{"compound": "(101) surface of α-cristobalite SiO2 with 4.9 Q³ silanols/nm²", "system": "band of the symmetric Si-O stretch of O bonded to two Si (mixed with the symmetric Si-C stretch of CH3 bonded to Si; rock of CH3 bonded to Si; one mode per cell) at the reacting site after the step O-H* + SiMe2(NMe2)2 → O-SiMe2(NMe2)* + HNMe2, 1.6 nm² per periodic cell", "method": "rev-vdW-DF2", "remark": "not checked against measurements; the product may have lower forms; less sure, as it couples to atoms that were held", "out-of-plane IR intensity per cell [km/mol]": 1.7}
{"compound": "CaO with the sodium chloride structure", "system": "stress-free, space group Fm-3m, pseudocubic axes a ≤ b ≤ c, single domain at 0 K and fixed strain", "method": "r2SCAN+rVV10 with PBEsol's Born charges and ε∞", "static relative permittivity along the a axis": 14.2, "static dielectric tensor component ε_bb": 14.2, "static dielectric constant along c": 14.2}
{"compound": "CH3CH2CH adsorbed on Si-terminated tetragonal MoSi2(112)", "method": "rev-vdW-DF2", "q_ads (Bader) [e]": -1.15, "work function change upon adsorption at one adsorbate per 1.24 nm² [eV]": -0.26, "highest harmonic vibrational frequency of the adsorbate [cm^-1]": 3006}
{"compound": "the gas-phase dissociation HfH3Cl → HfH2Cl + H", "method": "B2GP-PLYP-D3(BJ)//ωB97X-D3(BJ)", "remark": "not checked against measurements", "bond cleavage energy at 0 K [eV]": 3.27}
{"compound": "HgPd", "space_group": "P2_13", "system": "r2SCAN-optimized geometry", "method": "r2SCAN+SOC", "specific Sharvin conductance, (001) plane [×10¹⁵ S/m²]": 0.535, "specific Sharvin conductance, (110) plane [×10¹⁵ S/m²]": 0.540, "specific Sharvin conductance, (111) plane [×10¹⁵ S/m²]": 0.545}
{"compound": "C-for-B substitution in a suspended h-BN monolayer", "method": "r2SCAN+rVV10", "remark": "the conduction band edge is a weakly bound state; such values missed their lab check", "(0/+) level's depth below the conduction band minimum [eV]": 2.73}
{"compound": "the gas-phase reaction Ru(CO)4(NH3) → Ru(CO)3(NH3) + CO", "method": "CCSD(T)//PBE0-D3(BJ)", "bond dissociation energy at 298 K (as an enthalpy) [kJ mol⁻¹]": 101.5}
{"compound": "L12 Rh3Zr", "space_group": "Pm-3m", "method": "r2SCAN+SOC", "remark": "not checked against measurements", "square of the Drude plasma energy, (ħω_p)² [eV²]": 37.0}
{"compound": "zinc-blende SiGe", "system": "Pd atom occupying a Si lattice site, ordered compound, not a random alloy, M_tot(q = 0) = 0 μB, M_tot(q = -1) = 1 μB", "method": "HSE", "remark": "the same atoms are lower as another defect; the spin is unsure; from an extrapolated curve; such barriers missed their lab check, and real ones can be far lower", "ΔE_b for electron capture, q = 0 (classical, from potential energy curves along the configuration coordinate) [eV]": 0.17}
{"compound": "an adlayer of SiH3 on Co/Si-terminated CoSi(100)", "system": "1.17 nm² cell", "method": "rev-vdW-DF2", "remark": "not checked against measurements; at best metastable in rev-vdW-DF2", "mean formation energy per adsorbate at 7.7 per nm², against SiH4(g) and H2(g) [eV]": -0.67, "mean formation energy per adsorbate at 10.2 per nm², against SiH4(g) and H2(g) [eV]": -0.10}
{"compound": "fluorine substituting for oxygen in amorphous InGaZnO4 with a low density of 5.24 g/cm³", "system": "O site with Ga–O = 1.91 Å, Zn–O = 1.95 Å and In–O = 2.17 Å before defect formation", "method": "HSE", "remark": "a learned potential made the glass; not checked against measurements; one site in one model", "O-vacancy filling reaction energy vs. ½F2 (q_empty = 0, q_filled = +1, E_F at CBM, favorable below zero) [eV]": -4.16, "O-vacancy filling reaction energy vs. ½F2 (q_empty = +2, q_filled = +1, E_F at CBM, favorable below zero) [eV]": -5.16}
{"compound": "tetragonal polymorph of Hf0.5Zr0.5O2 (P42/nmc) with cerium replacing 6.25% of the host cations", "system": "+1% biaxial strain relative to the polar phase's (111) plane, lowest-energy orientation for this phase, one Hf15Zr15Ce2O64 SQS cell", "method": "r2SCAN+rVV10", "effective coordination number of Ce": 7.5, "average length of bonds to Ce [angstrom]": 2.295, "effective coordination number of Hf": 6.4, "average length of bonds to Hf [angstrom]": 2.138, "effective coordination number of Zr": 6.5, "average length of bonds to Zr [angstrom]": 2.155}
{"compound": "amorphous InGaZnO_x (In/Ga/Zn molar ratio 1/3/2)", "system": "O atom (neighbours Ga at 1.88 Å (which has 3 O), Ga at 2.01 Å (4 O), Zn at 2.07 Å (5 O), In at 2.30 Å (5 O); 2.92 Å from the defect) at an O vacancy (charge +1; the missing O was bonded to 2 Ga and 1 Zn; nearest metals Ga at 1.7 Å, Ga at 1.8 Å, Zn at 2.0 Å, Ga at 2.7 Å and Zn at 3.4 Å)", "method": "HSE06 on r2SCAN geometries", "remark": "a learned potential made the glass; this form is never the stable one in HSE06", "spin-up minus spin-down s-electron count in the atomic PAW sphere [electrons]": 0.006, "p component of the local spin magnetization in the PAW sphere [electrons]": 0.055}
{"compound": "ring-C5 adsorbed on Rh(111)", "system": "ring-C5: a ring of bare carbon atoms", "method": "rev-vdW-DF2", "q_ads (Bader) [e]": -1.02, "work function change upon adsorption at one adsorbate per 1.01 nm² [eV]": 0.09, "highest harmonic vibrational frequency of the adsorbate [cm^-1]": 1004}
{"compound": "a bilayer of WSSe (S-W-Se from the bottom) on MoSe2 sliding from AbA BcB to AbA CaC stacking", "system": "sites lettered from the bottom, anions in capitals, strained to a common lattice", "method": "rev-vdW-DF2", "remark": "not checked against measurements", "lattice parameter [angstrom]": 3.261, "change in the electrostatic potential step (top vacuum minus bottom vacuum) [mV]": 128.6, "switchable vertical polarization in 2D (half the absolute difference in areal dipole density between the two states) [pC/m]": 0.569}
{"compound": "transition state of the gas-phase reaction Hf(CH3O)(MeCp)2(CH3) + Si(NH2)4 → Hf(CH3O)(MeCp)2(NH2) + Si(CH3)(NH2)3", "system": "singlet path; second reactant: a molecular model of an amino group; surface modeled: silicon nitride", "method": "ωB97X-D3(BJ)", "remark": "another of the model's groups binds in the highest saddle, which may lie too low", "Hf···C separation in the bond undergoing cleavage [angstrom]": 2.52, "Hf–C Mayer BO (bond being broken)": 0.65, "Si···N separation in the bond undergoing cleavage [angstrom]": 1.78, "Si–N Mayer BO (bond being broken)": 0.96, "Hf-N distance (forming bond) [angstrom]": 2.35, "Mayer bond index for the forming Hf-N bond": 0.51}